First-principles data

According to PET-MAD-S 1.6 (machine-learned potential), BaHgAsH (No. 129) (-1.5% biaxial strain parallel to (001)) has a lowest optical phonon at the zone centre (negative if imaginary) of 36.53 cm⁻¹.